{"compound": "Cu2Ga3", "space_group": "P-3m1", "system": "uniaxial [0001] strain of +0.75%", "method": "r2SCAN meta-GGA", "lowest ω_opt(Γ) (< 0 if imaginary) [1/cm]": 86.21}
{"compound": "InGa2P2Sb", "space_group": "Cm", "method": "MACE-MPA-0 (machine-learned potential)", "remark": "without LO-TO splitting", "maximum zone-center phonon frequency (no LO-TO splitting) [1/cm]": 327}
{"compound": "CoNiAgAl", "space_group": "Pmm2", "method": "EAM (force field)", "mean atomic volume [A^3/atom]": 14.1}
{"compound": "RbSnAlF6", "space_group": "P1", "method": "r2SCAN meta-GGA", "Debye temperature from elastic wave velocities [K]": 245.5}
{"compound": "AlB2P3", "space_group": "P3m1", "system": "ε = +1.5% along [0001], all other strain components zero", "method": "HSE06 hybrid DFT", "mean nearest-neighbour distance [Å]": 2.039, "shortest Al–neighbor distance in the first coordination shell [Å]": 2.236, "maximum first-shell bond length around aluminum [Å]": 2.409}
{"compound": "ThCdNAs", "space_group": "R-3m", "system": "uniaxial [11-20] strain of -1.5%", "method": "DFT (PBEsol)", "calculated electronic band gap [eV]": 0.30}
{"compound": "V2TaNbC4", "space_group": "Pmmm", "method": "DFT (PBEsol)", "heat of formation [eV atom⁻¹]": -0.53}
{"compound": "Rb2ZrF4Cl2", "space_group": "C2/m", "method": "r2SCAN+D3(BJ)", "remark": "doubtful: it includes the strain energy of another functional's geometry", "heat of formation [eV atom⁻¹]": -3.24}
{"compound": "FrBrCl", "space_group": "C2/m", "method": "HSE06 hybrid DFT", "calculated electronic band gap [eV]": 3.75}
{"compound": "Nb2CuCS2", "space_group": "P3m1", "system": "-1% biaxial strain in the (11-20) plane", "method": "PET-OMat-S (machine-learned potential)", "lowest ω_opt(Γ) (< 0 if imaginary) [1/cm]": 84.61}
{"compound": "Ta8SiC3", "space_group": "P-3m1", "method": "r2SCAN meta-GGA", "heat of formation [eV atom⁻¹]": -0.39}
{"compound": "NiAs-type SnCu", "space_group": "P63/mmc", "system": "under biaxial strain of +1% in the (0001) plane", "method": "PET-MAD-S 1.6 (machine-learned potential)", "lowest ω_opt(Γ) (< 0 if imaginary) [1/cm]": 97.40}
{"compound": "Hg2Br3I", "space_group": "Cm", "system": "at a pressure of 0.5 GPa", "method": "HSE06+D3", "calculated electronic band gap [eV]": 2.89}
{"compound": "In5AlAs6", "space_group": "R3", "method": "r2SCAN meta-GGA", "remark": "without LO-TO splitting", "maximum zone-center phonon frequency (no LO-TO splitting) [1/cm]": 326}
{"compound": "SrAl2Te4", "space_group": "I422", "system": "under biaxial strain of -2.25% in the (001) plane", "method": "WC", "mean atomic volume [A^3/atom]": 31.2}
{"compound": "Cu2InBSe4", "space_group": "I-4", "method": "PBEsol+D3", "calculated electronic band gap [eV]": 0.78}
{"compound": "In2Al2SbAs3", "space_group": "P-4m2", "system": "uniaxial [001] strain of -0.75%", "method": "DFT-LDA", "lowest ω_opt(Γ) (< 0 if imaginary) [1/cm]": 36.06}
{"compound": "CsPtO6I", "space_group": "P312", "method": "WC", "remark": "doubtful", "hole effective mass mh* harmonically averaged over directions [m_e]": 3.314}
{"compound": "Ta5Zn", "space_group": "P-62m", "method": "PET-MAD-S 1.6 (machine-learned potential)", "lowest ω_opt(Γ) (< 0 if imaginary) [1/cm]": 48.44}
{"compound": "LiCo2IO6", "space_group": "R3", "method": "DFT (PBEsol)", "mean atomic volume [A^3/atom]": 9.7}
{"compound": "NaAlAsH", "space_group": "P63mc", "system": "uniaxial [11-20] strain of -2%", "method": "HSE06 hybrid DFT", "calculated Eg (direct) [eV]": 3.393}
{"compound": "AgGaSe2", "space_group": "R-3m", "method": "r2SCAN meta-GGA", "heat of formation [eV atom⁻¹]": -0.36, "experiment": "AgGaSe2 (I-42d): formation enthalpy = -239.4 kJ/mol, or -0.6203 eV/atom (298 K, EMF)"}
{"compound": "NbRu3", "space_group": "I4/mmm", "system": "in the unit cell of NbAl3", "method": "DFT (PBEsol)", "product of resistivity and electron mean free path in the ab plane [10⁻¹⁶ Ω m²]": 6.228, "ρλ product along [001] [10⁻¹⁶ Ω m²]": 4.483}
{"compound": "Hf2SnS2Se4", "space_group": "P3m1", "system": "-1% uniaxial strain along [11-20]", "method": "r2SCAN+D3(BJ)", "cell parameter a [Å]": 3.726, "c-axis length [Å]": 18.39, "mass per unit volume [g cm⁻³]": 6.468, "mean nearest-neighbour distance [Å]": 2.619, "shortest Se–neighbor distance in the first coordination shell [Å]": 2.655, "maximum first-shell bond length around selenium [Å]": 2.684}